Computed values

crystal & symmetry & case & theory & remark & result \\
\hline
FeCuIr$_4$Al$_8$ & Pmmm, orthorhombic & - & LDA & - & average DOS within approximately ±0.4 eV of the Fermi level 0.411 states/eV per atom \\
TiIrCuAl(110) surface & F$\bar{4}$3m, cubic & thickness t = 6.4 Å & r2SCAN+D3(BJ)-ATM & - & surface formation energy 2.15 J m-2 \\
Ta$_2$CN(110) surface & Cmc2$_1$, orthorhombic & thickness t = 4.1 Å & HSE06 & - & work function φ 2.94 eV \\
Ta$_4$CN$_3$(11$\bar{2}$0) surface & P$\bar{6}$m2, hexagonal & thickness t = 4.4 Å & r2SCAN+SOC & - & average DOS within approximately ±0.2 eV of the Fermi level 0.861 states/eV per atom \\
W$_2$S$_3$Se & Imm2, orthorhombic & neutral V$_\text{S}$ defect (site 1 of 3), 24 atoms per supercell & PBEsol & - & calculated maximum gap around the Fermi energy 0.274 eV; calculated HOMO-LUMO energy gap ΔE$_{HL}$ 0.274 eV \\
Co2MgAl & I4/mmm & - & PBEsol+DMFT & - & max. long-lived d moment (PM state) 0.174 μB; maximum equal-time d-shell moment 1.330 μB; mass enhancement factor 1.493 \\
TaAt$_4$ & C2/m, monoclinic & I$_\text{At}$ defect (site 3 of 3), substituted fraction x = 1/24 & HSE06+D3(BJ) & doubtful: it includes the strain energy of another functional's geometry & substitution energy E$_{sub}$ -0.36 eV \\
V9W & P21/m & - & MACE-MPA-0 (machine-learned potential) & - & Voigt–Reuss–Hill shear modulus 34.84 GPa; VRH Young's modulus 98.71 GPa; isotropic Poisson ratio (VRH) 0.416; v$_L$ (polycrystal) 5.575 km/s; transverse wave speed c$_T$ in a polycrystalline solid 2.109 km/s; Debye temperature from elastic constants 298.3 K \\
BaSr$_2$FeO$_5$(010) surface & Immm, orthorhombic & thickness t = 5.8 Å & HSE06 & - & ionisation energy 5.71 eV \\
Ti2Pt2Pd & P4/mbm & - & MACE-MPA-0 (machine-learned potential) & - & enthalpy of formation -0.81 eV/atom \\
La$_2$Ni$_2$Ga(010) surface & C2/c, monoclinic & thickness t = 8.2 Å & HSE06 & - & average DOS within approximately ±0.2 eV of the Fermi level 0.553 states/eV per atom \\
Mg$_4$PtCu(100) surface & I422, tetragonal & thickness t = 6.4 Å & HSE12s & - & work function φ 3.21 eV \\